- MnFe2PdPt2 (space group P4mm, #99), lattice parameters set to MnFe2PdNi2 values: MACE-MPA-0 (machine-learned potential) shear modulus (Hill average) 131.7 GPa, Young's modulus (Hill average) 346.6 GPa, elastic constant C11 481.8 GPa, elastic constant C12 141.1 GPa, elastic constant C13 284.0 GPa, elastic constant C33 491.6 GPa
- Ba3Sr3Pb2SbGe3 (space group C2, #5): DFT (PBEsol) volume 33.4 Å³ per atom
- Cd3Zn2Se2Te3 (space group R3m, #160), shear strain of +2.25% between the [1-100] and [0001] directions: DFT (r2SCAN) mean distance to the nearest neighbour 2.629 Å, shortest distance from Zn to its first shell of neighbours 2.451 Å, longest distance from Zn to its first shell of neighbours 2.680 Å
- Zn2Al2S2Se3 (space group P-3m1): r2SCAN+D3(BJ) volume 21.0 Å³ per atom
- La2FeGaC (space group P4/mmm): PBEsol+SOC net magnetic moment 0.11 μB per atom
- CaGeBr6 (space group Fm-3m, #225): MS2 theoretical smallest direct gap 0.379 eV
- CdZnSSe (space group P63mc), on the lattice of MgZnSSe: hybrid DFT (HSE06) mean distance to the nearest neighbour 2.383 Å, mean distance from the Cd site to its 4 nearest neighbours 2.511 Å
- BaCaTi2O6 (space group P4/mmm): DFT (LDA) theoretical smallest direct gap 1.857 eV
- Ti3Co13 (space group P-6m2): MACE-MPA-0 (machine-learned potential) volume 11.6 Å³ per atom
- HfFeBC (space group P4/nmm, #129), +4.5% biaxial strain in (001), no Poisson relaxation: PET-OMat-S (machine-learned potential) (remark: not the ground state) energy relative to the unstrained cell 65.07 meV/atom, mean in-plane stress, positive in tension 20.06 GPa
- Hf3Nb3Pt2 (space group Pmm2): rev-vdW-DF2 density of states within about 0.2 eV of the Fermi level 0.663 states/eV per atom
- Ta3Nb2C5 (space group Immm): DFT (r2SCAN) density of states within about 0.2 eV of the Fermi level 0.319 states/eV per atom
- Al4ZrGeO10 (space group Amm2): DFT (PBEsol) hole mass (harmonic mean over directions) 1.280 m_e
- CH3N3O2S (space group P-1, #2), under an applied pressure of 1 GPa: DFT (r2SCAN) theoretical smallest direct gap 4.589 eV
- Sc2PdSb3 (space group P-4m2, #115), +1.5% biaxial strain in (001), no Poisson relaxation: hybrid DFT (HSE06) theoretical band gap 0.00 eV
- AlNb2Mo (space group Immm, #71): DFT (r2SCAN) density of states within about 0.2 eV of the Fermi level 0.770 states/eV per atom, mean Fermi velocity 3.198 10⁵ m/s
- Pb4MgSeTe4 (space group I4/mmm): SevenNet-l3i5 (machine-learned potential) (remark: without LO-TO splitting) highest zone-center phonon frequency 248 cm⁻¹
- AlBNP (space group C2/m), at 15 GPa: r2SCAN+rVV10 hole mass (harmonic mean over directions) 0.513 m_e
- Na2SiSe3 (space group Cmc21, #36): DFT (PBEsol) formation energy -0.80 eV per atom
- Sc6TeO12 (space group R-3), at 8 GPa: G0W0+BSE binding energy of the lowest direct exciton 0.679 eV, reflectance at 589 nm 12.73 %, refractive index at 589 nm 2.110
- La2Ni4CuSi3 (space group P-4m2, #115): LDA+SOC density of states within about 0.2 eV of the Fermi level 0.720 states/eV per atom
- Sr2FeAsO6 (space group I4/m, #87), ferromagnetic: GW (G0W0 from r2SCAN) onset of strong absorption (10 per μm) 4.083 eV, reflectance at 589 nm 14.68 %, refractive index at 589 nm 2.242, extinction coefficient at 589 nm 0.000, refractive index at 193 nm 1.824, extinction coefficient at 193 nm 0.661
- Ti2ZrRuN4 (space group P-6m2): RPA@r2SCAN formation energy -0.85 eV per atom
- TiAg (space group Pm-3m, #221), lattice parameters set to TiRu values: DFT (r2SCAN) density of states within about 0.2 eV of the Fermi level 0.658 states/eV per atom, mean Fermi velocity 3.837 10⁵ m/s, spin polarisation near the Fermi level 5.41 %, elastic constant C11 263.5 GPa, elastic constant C12 266.3 GPa, elastic constant C44 118.5 GPa
- W2Nb2C3 (space group C2/m, #12): MACE-MPA-0 (machine-learned potential) (remark: without LO-TO splitting) highest zone-center phonon frequency 597 cm⁻¹
- Pt10PbSi (space group Pmmm): DFT (PBEsol) density of states within about 0.4 eV of the Fermi level 0.781 states/eV per atom, shear modulus (Hill average) 48.19 GPa, Young's modulus (Hill average) 135.6 GPa, Poisson's ratio (Hill average) 0.407, longitudinal speed of sound in a polycrystal 3.953 km/s, transverse speed of sound in a polycrystal 1.567 km/s
- FeRu5Si4 (space group P4/mmm, #123): PET-OMat-S (machine-learned potential) (remark: not the ground state) lowest optical phonon at the zone centre (negative if imaginary) 55.62 cm⁻¹
- SiH3F (space group P21/c), +0.75% shear strain between [001] and [010]: rVV10 mean electron effective mass 0.80 electron masses
- La4TaAs2Te (space group P2/m, #10): hybrid DFT (HSE06) (remark: doubtful: the run may have ended in a false, metastable or unconverged electronic or spin state) lowest optical phonon at the zone centre (negative if imaginary) -64.80 cm⁻¹
- vanadium dioxide (space group I41/a, #88), lattice parameters set to NbO2 values: DFT (r2SCAN) mean distance to the nearest neighbour 1.789 Å, mean distance from the V site to its 6 nearest neighbours 2.052 Å
- CoRhAs2 (space group Pmn21, #31): PBEsol+DMFT largest lasting moment of a d shell in the paramagnet 0.223 μB, largest instantaneous moment of a d shell 1.406 μB, mass enhancement of the quasiparticles 1.319
- bismuth trifluoride (space group P63/mmc, #194), under an applied pressure of 10 GPa: r2SCANh theoretical smallest direct gap 6.974 eV, median energy of the optical transitions 9.621 eV